First-principles data

Calculations on a Ti vacancy in rutile titanium dioxide (charge -1, spin 1/2, about C1 symmetry, nucleus: Ti with 6 O at 1.77 to 2.14 Å, 2.88 Å from the atom with the most spin) with DD-PBE0 on HSE06 geometries (remark: this charge is never the stable one; the state is in doubt) yield an isotropic hyperfine parameter a for ⁴⁷Ti of 1.70 MHz, an axial component of the ⁴⁷Ti hyperfine tensor, (A∥ − a_iso)/2 of -0.19 MHz, a ⁴⁷Ti QCC of -34.8 MHz and a Voronoi atomic spin population ρ of 0.000 electrons.